Computed values

Na2Li2MoO4 [P-1] by r²SCAN+U → nearest neighbours (Li–O) 1.92 Å, nearest neighbours (Mo–O) 2.02 Å, nearest neighbours (Na–O) 2.32 Å
Ti3V2SbP6O24 [R3, No. 146] by r²SCAN+U → nearest neighbours (P–O) 1.50 Å, nearest neighbours (Ti–O) 1.88 Å, nearest neighbours (V–O) 2.13 Å, nearest neighbours (Sb–O) 2.22 Å
GdPSe2S2 [P-1, No. 2] by r²SCAN+rVV10 → nearest neighbours (P–S) 2.00 Å, nearest neighbours (P–Se) 2.22 Å, nearest neighbours (Gd–S) 2.75 Å
CsCeBeS4 [P21/m] by r²SCAN+rVV10 → nearest neighbours (Be–S) 2.04 Å, nearest neighbours (Ce–S) 2.64 Å, nearest neighbours (Cs–S) 3.32 Å
La3RhSi3 [C2/m] by r2SCAN → nearest neighbours (Si–Si) 2.45 Å, nearest neighbours (Rh–Si) 2.46 Å, nearest neighbours (La–Si) 3.10 Å
ScCmGe2O7 [C2, No. 5] by r2SCAN → nearest neighbours (Ge–O) 1.74 Å, nearest neighbours (Sc–O) 2.07 Å, nearest neighbours (Cm–O) 2.30 Å
NbNi2Zn [Pmmn] by r2SCAN → nearest neighbours (Ni–Zn) 2.50 Å, nearest neighbours (Nb–Ni) 2.54 Å
AuKH2 [Pnma, No. 62] by r2SCAN → nearest neighbours (Au–H) 1.63 Å, nearest neighbours (K–H) 2.60 Å
Y3CaSe4 [I4/mmm, No. 139] by r2SCAN → nearest neighbours (Ca–Se) 2.88 Å, nearest neighbours (Y–Se) 2.89 Å
Sc5RhAu4 [P4/mmm] by r2SCAN → nearest neighbours (Sc–Rh) 2.82 Å, nearest neighbours (Sc–Au) 2.91 Å
Ba3AcSb3 [Cc] by r²SCAN+rVV10 → nearest neighbours (Ac–Sb) 3.34 Å, nearest neighbours (Ba–Sb) 3.43 Å
Cu3Pd4 [C2/m, No. 12] by r2SCAN → nearest neighbours (Pd–Cu) 2.48 Å, nearest neighbours (Cu–Cu) 2.50 Å